Simulation summary

1. α-cristobalite SiO2(101) with 4.9 single silanols per nm², C atom (in C6H20HfN3O3Sn; bonded to 3 H and N; one of 6 alike) of the adsorbed product of the step Hf-O-H* + Sn(NMe2)4 → Hf-O-Sn(NMe2)3* + HNMe2 (earlier: HfCl4 binds at O-H and loses Cl as HCl, then H2O replaces the grafted group's Cl with OH, releasing HCl (three times)), coverage 0.61 per nm²: r²SCAN on r²SCAN+rVV10 geometries (remark: the product may have lower forms) ground-state Bader charge of C 0.32 e, net Bader charge of the core-ionized carbon atom, core-hole charge included -0.73 e, Bader electrons gained by the adsorbate upon core-hole creation (overestimates the charge transfer) 0.07, spread of the C 1s initial-state shifts across like atoms (highest minus lowest) 0.49 eV
2. bare (100)-oriented silicon surface with asymmetric dimers in a primitive (2×2) pattern, C atom (in C2H6Pt; bonded to 3 H and Pt; one of 2 alike) of reacted Pt(MeCp)Me3 (split into C8H13Pt (on Si) and CH3 (on Si)), coverage 0.85 per nm²: r²SCAN on r²SCAN+rVV10 geometries (remark: other products may be lower) ground-state Bader charge of C -0.14 e, net Bader charge of the core-ionized carbon atom, core-hole charge included -1.07 e, Bader electrons gained by the adsorbate upon core-hole creation (overestimates the charge transfer) 0.51, spread of the C 1s initial-state shifts across like atoms (highest minus lowest) 0.30 eV
3. surface-hydroxylated m-ZrO2(-111) (4.5 OH_br/nm²), C atom (in C9H24HfN3; bonded to 3 H and N; one of 3 alike) of the adsorbed product of the step O-H* + Hf(NEtMe)4 → O-Hf(NEtMe)3* + HNEtMe, coverage 0.75 per nm²: r²SCAN on r²SCAN+rVV10 geometries (remark: the product may have lower forms) ground-state Bader charge of C 0.38 e, net Bader charge of the core-ionized carbon atom, core-hole charge included -0.74 e, Bader electrons gained by the adsorbate upon core-hole creation (overestimates the charge transfer) 0.18, spread of the C 1s initial-state shifts across like atoms (highest minus lowest) 0.16 eV
4. amorphous Al2O3 surface at a coverage of 7.2 OH per nm², C atom (bonded to H, 2 C and Mg; one of 2 alike) of intact adsorbed MgCp2, coverage 0.90 per nm²: r²SCAN on r²SCAN+rVV10 geometries (remark: one small patch, and a learned potential made the glass; the surface is metastable, as it has a lower form; partly dissociated, with a bond stretched by over 18%; a bond of the surface opens) ground-state Bader charge of C -0.27 e, net Bader charge of the core-ionized carbon atom, core-hole charge included -1.30 e, Bader electrons gained by the adsorbate upon core-hole creation (overestimates the charge transfer) 0.11, spread of the C 1s initial-state shifts across like atoms (highest minus lowest) 0.08 eV